Calculated properties

Formula & System & Theory & r$_{min}$(W–Si) measured from the solute [Å] & r$_{min}$(W–Ni) measured from the solute [Å] & W solute charge from Bader analysis [e] & Atomic volume of the W solute (Voronoi) [Å3] \\
\hline
W on the Si sublattice at the Σ5 (310)[001] symmetric tilt GB of NiSi$_{2}$ with the fluorite structure & most energetically favourable site, 1 impurity atom per 0.92 nm² & DFT (r2SCAN) & 2.45 & 2.68 & 0.41 & 13.0 \\